| compound | space group | case | experiment | method | remark | result |
|---|---|---|---|---|---|---|
| monoclinic Al1 Ca2 Ga3 Mg10 | C2 | - | - | HSE03 | - | DOS near EF (about ±0.4 eV) 0.338 states/eV per atom |
| MoPd2 | Cmcm | (100) surface, 8.2 Å film | - | vdW-DF3-opt1 | doubtful: it includes the strain energy of another functional's geometry | surface energy γ 2.58 J/m² |
| Ir2 Pt1 | - | (010) film, ca. 12 Å thick, outermost iridium exchanged for copper | - | HSEsol | - | work function 5.05 eV |
| tetragonal Ni1 Rh1 V1 Zn1 | P4mm | - | - | HSE06 | - | calculated bandgap 0.00 eV |
| trigonal Al3 Pt2 | P-3m1 | Ga_Pt, 1-in-18 replacement | - | OFR2 | - | DOS near EF (about ±0.4 eV) 0.164 states/eV per atom |
| 2H-tungsten ditelluride | P63/mmc | sheet, N = 4 layers | - | LDA | - | E_vac − E_CBM 3.98 eV |
| Ca2ZnGa7 | P-4m2 | neutral Ca vacancy, 30-atom cell | - | r²SCAN | - | average nearest-neighbor outward relaxation at the defect site -0.024 Å; largest atomic shift in the host crystal 0.046 Å |
| hexagonal As1 Mg2 Ni3 (10-10) surface | P63/mmc | 12.9 Å slab | - | HSE06 | - | work function 3.94 eV |
| monoclinic Bi2 F8 Fe1 (110) surface | C2/m | 11.5 Å slab | - | BEEF-vdW | - | largest single-site spin moment (m_max) 3.668 Bohr magnetons |
| Br2 Co1 O3 Sb2 | - | Pb_Sb in a sheet, x_Pb = 25% | - | HSE06 | not the ground state; doubtful | E_vac − E_VBM 6.85 eV |
| ferroelectric lithium niobate | - | H_Li, 1-in-14 replacement | undoped LiNbO3 (R3c): optical gap 3.8 eV (single crystal, onset of fundamental absorption, approximate) | sX-LDA | - | calculated largest spacing between adjacent energy levels near the Fermi level 4.750 eV; calculated HOMO-LUMO energy gap ΔEHL 4.750 eV |
| trigonal Pt1 Se1 Te1 | P3m1 | neutral V_Se (site 2 of 4), cell size N_atoms = 36 | - | rVV10 | - | DOS near EF (about ±0.4 eV) 0.431 states/eV per atom |